| compound | symmetry | method | result |
|---|---|---|---|
| RuCoPt2Al6 | P3m1 | GGA-PBEsol | V/N 15 Å³ per atom |
| trigonal magnesium beryllium zinc selenide MgBeZn$_4$Se$_6$ | No. 156 | PBE0-1/3 | calculated VBM–CBM gap 4.0 eV |
| monoclinic sodium lithium iridium oxide Na$_2$Li$_2$IrO$_4$ | No. 12 | GGA-PBEsol | magnetization M 0.1 μ_B/atom |
| Ni$_2$SiO$_4$ spinel | - | GGA-PBEsol | conduction-band effective mass 0.96 m_e |